DFT results

We ran LDA on rhenium replacing germanium in β-MoGe2 (1 in 18) (remark: doubtful: it includes the strain energy of another functional's geometry) and found that its energy of substitution is 2.92 eV. We ran optB88-vdW on gallium replacing germanium (3-fold site) in Ag2Ca3Ge4 [C2/m] (1 in 12) and found that its D(E) averaged from about 0.4 eV below to about 0.4 eV above E_F is 0.385 states/eV per atom.